DFT results

Compound  Symmetry  Case  Method  Surface formation energy [J/m^2]
SbTeSe  C2/m  (100) surface, 6.3 Å film  DFT-r2SCAN  0.17
PrZnSbO  P4/nmm  (101) surface, 7.5 Å film  PET-OMat-S (machine-learned potential)  0.58